DFT results

DFT-PBE gives LuBi2O4Cl [No. 123] (-1% biaxial strain in the (001) plane) a strain energy of 2.833 meV per atom and a mean in-plane stress σ_∥ (positive = tensile) of -2.505 GPa.
SevenNet-0+D3(BJ) (machine-learned potential) gives 2H-tin(IV) sulfide (+2.4% biaxial strain in the (0001) plane) a strain energy of 10.08 meV per atom and a mean in-plane stress σ_∥ (positive = tensile) of 2.867 GPa.
PBE+D3 predicts that cubic potassium silicofluoride [No. 225] (+1.6% uniaxial strain along [001], other dimensions held) has a strain energy of -0.805 meV per atom and a uniaxial stress (tension positive) of 0.537 GPa.
PET-OMAD-S (machine-learned potential) gives Hf2Ti2C3N [No. 166] (+3% uniaxial strain along [0001], other dimensions held) a strain energy of 13.29 meV per atom and a uniaxial stress (tension positive) of 12.74 GPa.